At the ωB97M-V/SMD//B3LYP-D4 with no outer waters level, [Pb(NH2OH)2(H2O)3]2+ in water (roughly square pyramidal, singlet, ligand bound by 1 O on N and 1 amine N, protonated at O on N and amine N; ligand, in any protonation state: hydroxylamine) shows a Wiberg bond order from Pb to the ligand's O on N of 0.37, a Wiberg bond order between lead and the ligand's amine nitrogen of 0.32, a minimum Pb–water Wiberg bond order of 0.13 and a max. WBI(Pb–OH2) of 0.21.